Task: estimate the r2SCAN+rVV10 result for ZnYFrTe3 (space group Cmcm).
Answer: V/N 36.4 Å³/atom

Task: estimate the r2SCAN+rVV10 result for La4SrTe5 (space group C2/m).
Answer: ε1 at 633 nm 0.92 and imaginary part of the dielectric function at 633 nm 3.8

Q: What does DFT-r2SCAN give for Zn4Ni5Mn (space group P4/mmm)?
A: The heat of formation is -0.25 eV/atom.

Q: What does DFT-HSE06 give for NpS2Cl2 (space group C2/m)?
A: The computed direct band gap is 1.97 eV.

Q: What does r2SCAN+rVV10 shifted to the HSE06 gap give for C10H12I2N2 (space group P-1)?
A: The index of refraction at 589 nm approximately perpendicular to the bc-plane is 1.77, the principal refractive index at 589 nm (axis inclined 30° to c) is 2.00 and the principal refractive index at 589 nm (8° from b) is 2.14.

Q: What does DFT-r2SCAN give for CoLa4Si (space group P-1)?
A: The 3p-projected electron count per Si site in the occupied bands is 2.9 and the mean energy of the filled silicon 3p states measured from the Fermi level is -1.72 eV.

Task: estimate the DFT-r2SCAN result for In3PdK3O8 (space group R-3m).
Answer: K-site Vzz -5.25 ×10²¹ V/m², η of the EFG at K 0.19, magnitude of e²qQ/h at the K site 7.65 MHz, highest zero-field quadrupole resonance frequency of the K nuclei 3.85 MHz, In-site Vzz 9.73 ×10²¹ V/m² and η of the EFG at In 0.07

Q: What does DFT-r2SCAN give for Na2Pd2USe4 (space group C2/m)?
A: The electronic DOS at the Fermi energy is 0.27 per eV per atom.

Q: What does r2SCAN+rVV10 give for C11H15N3O5 (space group P-1)?
A: The stiffness coefficient c44 is 5.6 GPa, the stiffness coefficient c55 is 7.1 GPa, the stiffness coefficient c66 is 5.0 GPa, the stiffness coefficient c14 is 1.1 GPa, the stiffness coefficient c15 is -2.9 GPa and the stiffness coefficient c16 is -1.7 GPa.

Task: estimate the DFT-r2SCAN result for Pt4Pd2Rh3 (space group C2/m).
Answer: magnetisation μ0M 0.48 T and spin polarization of the density of states at the Fermi level -1 %

Q: What does DFT-r2SCAN give for GaZnCu (space group Pnma)?
A: The reflectance at a wavelength of 450 nm is 67 %, the reflectance at a wavelength of 550 nm is 64 %, the reflectance at a wavelength of 633 nm is 70 % and the reflectance at a wavelength of 650 nm is 71 %.

Task: estimate the r2SCAN+rVV10 shifted to the HSE06 gap result for PdAgCs2Cl5 (space group P4/mmm).
Answer: long-wavelength limit of the optical refractive index n∞ 2.06, clamped-ion dielectric permittivity ε(∞) 4.23, refractive index at a wavelength of 589 nm 2.44, static electronic birefringence 0.340, 589 nm birefringence 0.755 and photon energy at which the direct absorption coefficient reaches 1 μm⁻¹ 2.18 eV